DFT results

RPBE//rev-vdW-DF2 predicts that cyclo[CH(SiCl2)CHCHCHCH] on the Ni termination of δ-Ni2Si(100) (cell axes b < a < c) (remark: the same calculation in rev-vdW-DF2 missed its lab check) has an E_f (vs. HCl(g), SiH4(g), CH4(g), H2(g)) of 3.93 eV. hybrid DFT (HSE06) predicts that substitutional hydrogen on an oxygen site, H_O, in amorphous indium gallium zinc oxide (In:Ga:Zn = 1:1:4) (mean over 3 sites with 4 Zn around the site, Fermi level at the conduction band minimum, against ½O2 and ½H2) (remark: a learned potential made the glass; not checked against measurements) has an E_f (q = +1) of 3.06 eV. optB88-vdW//rev-vdW-DF2 gives Mo(CH2CHCHCH2)2(CH2CHCCH2) adsorbed on Mo(110) (remark: the same calculation in rev-vdW-DF2 missed its lab check) a formation energy referenced to solid Mo and gas-phase CH4 and H2 of 8.20 eV. HISS gives low-density a-InGaZnO4 (5.24 g/cm³) with interstitial O (at a site where it rests at charge 0 as a peroxide ion, with O bonded to Zn at 1.96 Å, Zn at 2.10 Å, In at 2.23 Å, and O bonded to Zn at 2.01 Å, In at 2.32 Å, Fermi level at the conduction band minimum, against ½O2) (remark: a learned potential made the glass; not checked against measurements, and a related check on crystals missed; one site in one model) an E_f (q = 0) of 0.79 eV and an E_f (q = -2) of -1.80 eV. rev-vdW-DF2 gives Ru(cyclo[C(C(CH3)2)CHCHC(CH3)CHCH])(chd) adsorbed on Ru(0001) (chd: 1,3-cyclohexadiene) (remark: this method missed its lab check; a bond is so stretched that an adsorbate may be little more than its pieces; some starts fell apart, so it may be short-lived) a formation energy referenced to solid Ru and gas-phase CH4 and H2 of 12.37 eV. DD-PBE0 predicts that oxygen interstitial (O_i) in a-In-Ga-Zn-O with In:Ga:Zn = 1:4:1 (site-averaged, Fermi level at the conduction band minimum (n-type limit), ½O2 reference) (remark: a learned potential made the glass; not checked against measurements, and a related check on crystals missed) has an E_f (q = 0) of 0.90 eV and an E_f (q = -2) of -2.68 eV. DFT (r2SCAN) gives nitrogen substituting for oxygen in amorphous indium gallium zinc oxide (In:Ga:Zn = 1:2:1) (O site, d(O–Ga) = 1.82, 1.87 Å and d(O–In) = 2.08 Å in the pristine structure, EF = E_CBM, chemical potentials from ½N2 and ½O2) (remark: a learned potential made the glass; not checked against measurements, and a related check on crystals missed; a single hole may be bound too weakly; one site in one model) an E_f (q = 0) of 4.53 eV. hybrid DFT (HSE06) predicts that F on O's site in amorphous In-Ga-Zn oxide (In:Ga:Zn = 2:2:1) (at an O site originally bonded to In at 2.05 Å, In at 2.13 Å, In at 2.16 Å, Fermi level at the conduction band minimum, against ½F2 and ½O2) (remark: a learned potential made the glass; not checked against measurements; one site in one model) has an E_f (q = +1) of -0.86 eV and an E_f (q = -1) of -0.29 eV.